DFT results

Ag₂CdGeSe₂Te₂ (C2) was studied in GW (G0W0@r²SCAN), where its calculated Eg equals 0.63 eV.
Within optB88-vdW, Ni₃SnN (Pm-3m) (+1.5% isotropic strain within the (111) plane) is found to have a mean density of states in a window of roughly ±0.2 eV centred on EF of 0.838 states/eV per atom, a strain energy of 2.738 meV/atom and a mean in-plane stress σ∥ (positive = tensile) of 2.342 GPa.